Computed values

At the transition-state theory on PBEsol with r2SCAN+rVV10's prefactor level, a single Cu adatom on Ru(0001) under 3% of biaxial compression (remark: not checked against measurements) shows a site-to-site jump frequency per path along the easiest direction at 25 °C of 2.9e+10 s⁻¹ and a site-to-site jump frequency per path along the easiest direction at 100 °C of 6.6e+10 s⁻¹. At the transition-state theory on r2SCAN+rVV10 level, the etch step Cl2(g) → Cl (on a further Ge) + Cl (on a further Si), with the surface's Si-Ge parted (the first reaction of Cl2 near the Si-Ge dimer bond of (*Ge)2(*GeH)SiH) on Si0.5Ge0.5(100)-(2×1), with one H on each dimer atom (at a site where one Ge atom starts bonded to H at 1.54, Si at 2.40, Si at 2.41, Si at 2.44 Å, 1.22 nm² cell) (remark: this method missed its lab check on barriers; another bond may react more easily; one random arrangement of the alloy) shows a log10 of the pseudo-first-order rate constant in s⁻¹ per free site, from the gas at 1 Torr and 25 °C of 1.0, a log10 of the pseudo-first-order rate constant in s⁻¹ per free site, from the gas at 1 Torr and 250 °C of 1.6, a log10 of the pseudo-first-order rate constant in s⁻¹ per free site, from the gas at 1 Torr and 600 °C of 2.1, a log10 of the rate constant (s⁻¹) from the adsorbed state at 25 °C of 7.1, a log10 of the rate constant (s⁻¹) from the adsorbed state at 250 °C of 9.2 and a log10 of the rate constant (s⁻¹) from the adsorbed state at 600 °C of 10.3. At the r2SCAN level, an O atom (bonded to 1 Ga and 2 Zn; 3.47 Å from the defect) at an O vacancy holding one H (charge -1; as H on metal; the missing O was bonded to 2 Ga and 2 Zn; nearest metals Ga at 1.3 Å, Zn at 1.8 Å, Zn at 2.0 Å, Zn at 3.1 Å and Ga at 3.6 Å) in amorphous phase of In-Ga-Zn-O with 1:3:6 cation stoichiometry (remark: not checked against measurements; a learned potential made the glass; metals trap two of the electrons, and in HSE06 such forms are almost never as stable as charge +1; includes a lasting rearrangement of the glass; without the cell's charged background, about 0.2 eV higher per unit of positive charge; with the core hole its sign may differ) shows an initial-state O 1s binding energy relative to the average for oxygen in the defect-free film of -0.84 eV and an O 1s BE shift (initial state only, same atom, defective minus pristine) of -0.58 eV. At the scalar-relativistic r2SCAN level, an isolated system of one neutral neon atom and one neutral manganese atom (spin-polarized (unrestricted), lowest state found) shows a 2M_S at R = 0.125 Å of 1, a 2M_S at R = 0.15 Å of 3, a 2M_S at R = 0.2 Å of 3, a 2M_S at R = 0.25 Å of 3, a 2M_S at R = 0.3 Å of 3 and a 2M_S at R = 0.35 Å of 3. At the ωB97X-D3(BJ) level, gaseous ZrH3⁺ (singlet, cation of: zirconium trihydride) shows a zero-point vibrational energy of 0.442 eV. According to r2SCAN+rVV10, MoCl5 adsorbed on a full inhibitor layer of (dimethylamino)trimethylsilane (bound by SiMe3(NMe2) + H* → SiC3H9* + C2H7N; 2.0 per nm²), less one molecule per cell, on β-Si3N4(0001) with 6.0 OH and 6.0 NH per nm² (1.50 nm² cell) (remark: the slab has a lower form) has a d(Cl_ads–H_surf), shortest of 2.27 angstrom, a d(Mo_ads–O_surf), shortest of 2.21 angstrom, a height of the precursor's Mo relative to the undisturbed layer's topmost non-H atom of -0.1 angstrom and a Bader charge of the adsorbate of -0.15 e. According to LDA, wurtzite GaN co-doped with Zn (25% of cation sites) and Zr (25% of cation sites) (zero stress, one Ga24Zn12Zr12N48 special quasirandom structure (SQS)) (remark: the same calculation in HSE06 missed its lab check) has a computed electronic band gap (counting any defect levels) of 1.6 eV. At the r2SCAN + a wind-force scattering model level, the jump of one host Pd atom into a neighboring Pd vacancy in orthorhombic palladium monosilicide [Pnma] (migration path of 2.91 Å, initial-to-final site vector (-0.01, -0.5, -0.38) in crystal coordinates) (remark: this method missed its lab check; its sign is often wrong in transition metals) shows a wind effective charge–resistivity product K for current along the hop direction (negative if the atom is pushed with the electrons) of -253 uOhm cm, an electron-wind force coefficient K, Z_wind × ρ, b-axis current (minus sign means driven along the electron flow) of -366 uOhm cm and a K (= ρ·Z_wind, j ∥ c, negative along the electron flow) of -193 uOhm cm. According to HSE06 ΔSCF on r2SCAN geometries, a metal with a share of the trapped electrons at an O vacancy (charge 0) in InGaZnO4 (amorphous) (remark: not checked against measurements; a learned potential made the glass; some sites may ionize in a larger cell; some sites include a lasting rearrangement of the glass) has a mean Zn 2p binding energy of the 17 sites bound to 3 O minus that of all Zn atoms in the defect-free film of -0.04 eV and a mean Zn 2p binding energy of the 3 sites bound to 4 O minus that of all Zn atoms in the defect-free film of -0.39 eV. At the transition-state theory on r2SCAN+rVV10 level, the reaction C2H5* → H* + C2H4(g) (β-hydride elimination; the group's β H atom goes to the Si atom that bore the alkyl) at two neighbouring top atoms (Si-C2H5 and Si-H) on otherwise H-saturated 4H-SiC(0001) (0.98 nm² surface cell) (remark: not checked against measurements) shows a log10(k/s⁻¹) at 1100 °C of -0.2, a log10(k/s⁻¹) at 1350 °C of 1.9 and a log10(k/s⁻¹) at 1600 °C of 3.5. At the r2SCAN+rVV10 level, the reaction Cu* + 2 Cl* + 2 N2H4(g) → Cu vacancy + CuCl2(N2H4)2(g) at a top Cu atom (originally bonded to 4 Cl) on CuCl2 (001) (1.67 nm² surface cell) (remark: not checked against measurements; a lower magnetic state may exist) shows an overall reaction energy per atom removed of 0.86 eV. According to HSE06 ΔSCF on r2SCAN geometries, the point defect V(O) in orthorhombic disilicon dinitride oxide [Cmc21] (charge +2, atom: O with 2 Si at 1.62 Å, 3.3 Å from the defect) (remark: such values missed their lab check) has a change in oxygen 1s binding energy from its perfect-crystal value of 1.32 eV. At the PBE0-D3(BJ)/SMD//B3LYP-D4 level, rupture of the silicon–oxygen bond of the low-k organosilicate model compound Si(CH3)3-OSiH3 by the NH2O⁻ anion in an aqueous medium (plus 3 explicit H2O, etchant conc. 1 M, proceeding associatively) (remark: this method missed its lab check) shows a free energy of activation ΔG_act (25 °C, max. rise from reactants or any prior minimum) of 65.1 kJ/mol and a lg(k/s⁻¹) per bond from Eyring theory at 25 °C and c(etchant) = 1 mol/L of 1.4. At the ωB97X-D3(BJ) level, gaseous InBr3(OMe2) (name: tribromo(dimethyl ether)indium) shows a q_Hirshfeld(In) of 0.47 e, a least positive bromine partial atomic charge (Hirshfeld) of -0.24 e, a highest Hirshfeld charge on any Br atom of -0.23 e and a Hirshfeld charge on the dimethyl ether ligand of 0.22 e. According to r2SCAN-D4//ωB97X-D3(BJ), the gas-phase dissociative ionization e⁻ + Zr(CH2SiMe3)Cl3 → Zr(CH2SiMe3)Cl2 + Cl⁺ + 2 e⁻ (remark: not checked against measurements) has a thermodynamic threshold (T = 0 K) of 18.18 eV. According to r2SCAN + Boltzmann transport with a constant mean free path, hexagonal CdPdLa [P-62m] (structure optimized with r2SCAN) (remark: this method missed its lab check) has a 295 K ordinary Hall coeff. (low field, B along a, − for electrons, + for holes) of -1.12 ×10⁻¹⁰ m³/C, an ordinary weak-field Hall coefficient at 295 K with the field along the c axis (negative for electron-like carriers) of -1.46 ×10⁻¹⁰ m³/C and a 295 K ordinary Hall coeff. (low field, avg. over directions, − for electrons, + for holes) of -1.24 ×10⁻¹⁰ m³/C.